Simulation summary

Hf at the Σ7 symmetric tilt grain boundary with [0001] tilt axis and (21-30) boundary plane in hcp Ru, substituted for the most compressed Ru atom, one solute atom per 0.61 nm² of grain boundary by r²SCAN (remark: this method missed its lab check) -> impurity segregation energy with respect to the substitutional position in bulk Ru (negative = attractive) -0.27 eV